{"formula": "wurtzite AlN", "case": "Y–vacancy complex (Y_Al–Va_N), charge 0, spin 1/2, about Cs symmetry, nucleus: N with 4 Al at 1.92 to 1.93 Å and 1 Y at 2.85 Å, 2.85 Å from the atom with the most spin", "xc": "r²SCAN on HSE06 geometries", "¹⁴N quadrupole coupling constant e²qQ/h [MHz]": 0.34, "net spin within the atom's Voronoi cell [electrons]": 0.055}
{"formula": "wurtzite GaN", "sg": "P6₃mc", "case": "In–vacancy complex (In_Ga–Va_Ga), charge -1, spin 1, about Cs symmetry, nucleus: N with 2 Ga at 1.85 Å and 1 In at 2.04 Å, 3.3 Å from the atom with the most spin", "xc": "r²SCAN on HSE06 geometries", "¹⁴N quadrupole coupling constant e²qQ/h [MHz]": -1.13, "net spin within the atom's Voronoi cell [electrons]": 0.150}